DFT results

[rev-vdW-DF2] Rh(100) with adsorbed cyclo-C(CHCH)CH(O)CHCHCH: minimum adsorbate–surface C–Rh distance = 2.03 Å, minimum adsorbate–surface O–Rh distance = 2.04 Å, d_max(C-C) within the adsorbate = 1.52 Å, d(C–O) in the adsorbate = 1.43 Å